1. Pb3HgSe4 (space group P1): SCAN mean electron mass 0.27 m_e
2. C7H5IO2 (space group P2_1): vdW-DF hole mass (harmonic mean over directions) 1.960 m_e
3. In2GaN3 (space group Immm): PET-MAD-S 1.6 (machine-learned potential) volume 11.6 Å³/atom
4. BaSrCrSnO6 (space group F-43m), (001) plane strained biaxially by -3%: r²SCAN net moment 0.20 μB/atom
5. BeHgSnSe4 (space group I-4): PET-OMAD-S (machine-learned potential) volume 25.2 Å³/atom
6. Cd3HgS4 (space group Amm2), -0.75% biaxial strain in the (010) plane: GGA-PBEsol hole mass (harmonic mean over directions) 0.225 m_e, median energy of the optical transitions 4.828 eV, energy relative to the unstrained cell 0.856 meV/atom, mean in-plane stress, positive in tension -0.601 GPa
7. NiAs-type CrS (space group P6_3/mmc), at the lattice parameters of NbS: r²SCAN density of states within about 0.2 eV of the Fermi level 0.486 states/eV per atom, mean Fermi velocity 3.175 10⁵ m/s, spin polarisation near the Fermi level 40.80 %, shear modulus (Hill average) 40.32 GPa, Young's modulus (Hill average) 96.93 GPa, elastic constant C11 128.3 GPa
8. Al7P2AsSb4 (space group R3m): PET-OMAD-S (machine-learned potential) (remark: without LO-TO splitting) top optical phonon 415 cm-1
9. Ta2Ir3Co3 (space group Pm): PBEsol+DMFT calculated band gap 0.00 eV
10. Cs2TeCl4I2 (space group I4/m): GGA-PBEsol lattice constant a 7.909 Å, lattice constant c 10.29 Å, density 4.073 g/cm³, mean distance to the nearest neighbour 2.905 Å
11. MnFePtNi (space group Pmmm), at p = 4.5 GPa: GGA-PBEsol net moment 0.00 μB/atom
12. SnTe2 (space group Fd-3m): SevenNet-l3i5 (machine-learned potential) longitudinal speed of sound in a polycrystal 2.077 km/s, transverse speed of sound in a polycrystal 1.021 km/s, elastic Debye temperature 103.9 K